Calculated properties

When the (001) surface of Al2Si2O7 (C2/c) (13.2 Å film) is calculated with HSE06@PBE, the theoretical band-gap energy is 6.62 eV.
We ran DFT (PBE) on neutral C_N in Hf2CN (R-3m, rhombohedral) (28-atom host supercell, chemical potentials taken from the elemental phases) (remark: doubtful: it includes the strain energy of another functional's geometry) and found that its ΔEf is 1.89 eV.
We ran DFT (LDA) on the L10 FeNi (1 1 0) surface (P4/mmm, tetragonal) (t_film = 10.7 Å) (remark: doubtful: it includes the strain energy of another functional's geometry) and found that its specific surface energy is 2.99 J m-2.
We ran DFT (PBEsol) on CoCu (R-3m) and found that its electronic DOS in a window of about ±0.4 eV centered on the Fermi energy is 0.986 states/eV per atom, its spin polarisation near the Fermi level is -64.38 % and its maximum local spin moment is 1.559 μ_B.